Calculated properties

r²SCAN-D4//PBE0-D3(BJ) gives the gas-phase reaction Sn(iBu)Cl3 → SnHCl3 + Me2C=CH2 (remark: not checked against measurements) a ΔH‡ (298 K), one step of 240.4 kJ/mol.
r²SCAN-D4//PBE0-D3(BJ) gives the gas-phase reaction BH2F → BF + H2 (remark: the same calculation in ωB97M-V missed its lab check on main-group barriers) an enthalpy of activation at 298 K for a single step of 379.6 kJ/mol.